{"formula": "RbDySe4", "sg": "P4/nbm", "xc": "r2SCAN+rVV10", "E_f [eV atom⁻¹]": -1.37}
{"formula": "Cu2SnTe3", "sg": "Cc, monoclinic", "xc": "r2SCAN+rVV10", "E_f [eV atom⁻¹]": -0.15, "measured": "Cu2SnTe3 (phase not stated): formation enthalpy = -118.7 kJ/mol (298 K, EMF)"}
{"formula": "La2Zn5Sn", "sg": "Cmcm", "xc": "r2SCAN+rVV10", "E_f [eV atom⁻¹]": -0.52}
{"formula": "Rh6In3Sn2B2", "sg": "P-62m, hexagonal", "xc": "DFT-r2SCAN", "E_f [eV atom⁻¹]": -0.48}